compound; space group; case; method; lattice constant a [Å]; lattice constant b [Å]; lattice constant c [Å]; mean distance from the doped site to its 4 nearest neighbours [Å]; change in volume per atom [%]
monoclinic lithium indium double tungstate (LiInW₂O₈); C2/c, No. 15; point defect Cu_Li, 1/4 substitution; r²SCAN; 9.591; 11.66; 4.952; 2.080; 0.060